Bis(ethylcyclopentadienyl)ruthenium adsorbed on a full inhibitor layer of 1-hexyne (bound by BuCCH → C6H9* + ½ H2; 6.3 per nm²), less one molecule per cell, on clean Ru(0001) surface (1.57 nm² surface unit cell, gas-phase pressure of 10 Pa) was studied in transition-state theory on optB88-vdW//r2SCAN+rVV10 (remark: not checked against measurements; with estimated vibrations), where its log10(θ) at adsorption-desorption equilibrium for the intact molecule, 250 °C, reactions ignored equals -7.3. Gd-substituted GaN in the layered hexagonal phase, kept flat, with Gd at 41.7% cation-site occupancy (fully relaxed, single Ga28Gd20N48 SQS) was studied in DFT-r2SCAN (remark: not checked against measurements), where its ΔE relative to wurtzite equals 202.7 meV per formula unit. Within PBE0-D3(BJ), the gas-phase reaction TaCl4(OMe) → TaHCl4 + HCHO is found to have a modulus of the imaginary harmonic frequency of the transition structure of 338 cm⁻¹, a length of the C-H bond being cleaved at the first-order saddle point of 2.151 Å, a length of the Ta-O bond being cleaved at the first-order saddle point of 2.291 Å and an internuclear distance of the partially formed Ta-H bond in the activated complex of 1.785 Å. Y on the Al site (YAl) in InAl7N8 (space group No. 8) (ordered alloy, Wyckoff position 2a, coordinated by 4 N at an average distance of 1.91 Å) was studied in DFT-r2SCAN, where its Q_Bader(Y), q = 0 equals 1.98 e. IrCl2* → IrCl* + Cl* on Ir(111) was studied in rev-vdW-DF2 (remark: this method missed its lab check; a bond is so stretched that an adsorbate may be little more than its pieces), where its activation energy (Ea) relative to the adsorbed reactant state equals 0.23 eV. Within rev-vdW-DF2, an ordered monolayer of the carboxylic acid C3H6O2 (R-COOH → RCOO* + H*, R = ethyl, H* on a surface anion) on bare anatase TiO2(101) (remark: not checked against measurements; a small difference, which magnifies errors; at one density or more, protons moved, so the layer isn't quite the equation's product) is found to have an incremental reaction energy per added molecule (3.45 → 5.17 nm⁻², negative if exothermic) of -1.2 eV. the gas-phase dissociative ionization e⁻ + Zn(OMe) → Zn + OCH3⁺ (rearranged) + 2 e⁻ was studied in CCSD(T)//ωB97X-D3(BJ) (remark: not checked against measurements), where its Eth (thermochemical, 0 K) equals 8.39 eV. Within HSE06 (partly with r2SCAN force constants) + T-matrix and Boltzmann transport, Sn on the Zn site (SnZn) in ZnInGaO4 (IGZO) (space group No. 160) (ordered structure, charge state +2, phonon-carrier scattering neglected, directionally averaged) (remark: the same calculation in r2SCAN missed its lab check on dopants that give free carriers; the defect's scattering is probably a little low; the real, disordered material conducts heat much less well) is found to have a lattice thermal conductivity κL (300 K, 1e17 defects/cm³) of 25.4 W/(m·K), a lattice thermal conductivity κL (300 K, 1e18 defects/cm³) of 25.4 W/(m·K), a κL at 300 K with 1 × 10¹⁹ defects/cm³ of 24.9 W/(m·K), a lattice heat conductivity for 1 × 10²⁰ defects per cubic centimetre at 300 K of 22.0 W/(m·K) and a κL at 300 K with 1 × 10²¹ defects/cm³ of 13.9 W/(m·K).